DFT results

crystal	space group	theory	C11 [GPa]	C12 [GPa]	C13 [GPa]	C22 [GPa]	C23 [GPa]	C33 [GPa]
Ca2NbVO6	P21/c	r2SCAN+U	282	135	103	300	103	333